{"compound": "Cr2MgPd9", "space_group": "P4/mmm", "method": "r²SCAN", "largest spin moment within a sphere [μB]": 3.41}
{"compound": "RbAuBr4", "space_group": "P21/c", "method": "r2SCAN+rVV10", "bulk over shear modulus": 2.25, "longitudinal sound speed [km/s]": 2.12, "transverse sound speed [km/s]": 1.12, "mean sound speed [km/s]": 1.25, "Debye temperature [K]": 117, "minimum lattice thermal conductivity [W/(m K)]": 0.24}
{"compound": "Ag3F8Hf", "space_group": "Pm-3m", "method": "r²SCAN", "absorption of a small sphere in water (400 to 700 nm) [μm²/μm³]": 2.7, "absorption of a small sphere in water (700 to 1350 nm) [μm²/μm³]": 0.47}
{"compound": "Cl6Na2RhTl", "space_group": "R3", "method": "r2SCAN+rVV10", "electron mass (in the ab plane) [m_e]": 1.4, "electron mass (along c) [m_e]": 1.8}
{"compound": "Nd4N2S3", "space_group": "C2/m", "method": "r2SCAN shifted to the HSE06 gap", "refractive index at long wavelengths": 2.45, "electronic permittivity": 5.99, "refractive index at 589 nm": 2.63, "birefringence at long wavelengths": 0.044, "birefringence at 589 nm": 0.035, "onset of direct absorption at 1 per μm [eV]": 2.92}
{"compound": "Al5HfRu", "space_group": "P4/mmm", "method": "r²SCAN", "wavelength (dip in reflectance) [nm]": 410, "reflectance (dip in reflectance) [%]": 42}
{"compound": "CrMgS4Ti", "space_group": "Imma", "method": "r²SCAN", "log moment slope with log volume": 0.33, "hydrostatic bulk modulus [GPa]": 84.7}
{"compound": "MgFe2Pd8", "space_group": "C2/m", "method": "r²SCAN", "resistivity times mean free path along worst axis [×10⁻¹⁶ Ω m²]": 19.5, "spin polarisation of current [%]": 57}
{"compound": "Fe4PdZr5", "space_group": "P4/mmm", "method": "r²SCAN", "resistivity times mean free path along worst axis [×10⁻¹⁶ Ω m²]": 42.1}
{"compound": "C21H13NOS2", "space_group": "P-1", "method": "r2SCAN+rVV10", "mean electron effective mass [m_e]": 4.60}
{"compound": "Au4CaMgSn2", "space_group": "R-3m", "method": "r²SCAN", "remark": "elastically unstable", "elastic constant (C11) [GPa]": 117, "elastic constant (C12) [GPa]": 62.0, "elastic constant (C13) [GPa]": 45.4, "elastic constant (C33) [GPa]": 57.9, "elastic constant (C44) [GPa]": -0.2, "elastic constant (C14) [GPa]": -8.5}
{"compound": "Ir4Ti4Zr5", "space_group": "I4/m", "method": "r²SCAN", "interband ε2 (0.5 eV)": 88, "interband ε2 (0.75 eV)": 62, "interband ε2 (1 eV)": 43, "interband ε2 (1.25 eV)": 31, "interband ε2 (1.5 eV)": 23, "interband ε2 (2 eV)": 21}
{"compound": "CrK3O8P2", "space_group": "C2/m", "method": "r2SCAN+U", "formation energy [eV/atom]": -2.53}
{"compound": "Cl6LiPRb2", "space_group": "Fm-3m", "method": "r2SCAN+rVV10", "volume [Å³/atom]": 24.2}
{"compound": "Ca2ScZrSb4", "space_group": "P2/m", "method": "r2SCAN+rVV10", "unscreened plasma energy of free electrons [eV]": 2.93, "least unscreened plasma energy over polarisations [eV]": 2.21, "lowest plasmon [eV]": 14.90, "sunlight absorbed by an opaque piece [%]": 58, "daylight through a 10 nm film [%]": 49, "width of hyperbolic range [eV]": 0.00}
{"compound": "Ba2GaMg3Sn4", "space_group": "P-4m2", "method": "r²SCAN", "mean interband ε2 from 800 to 2500 nm": 14}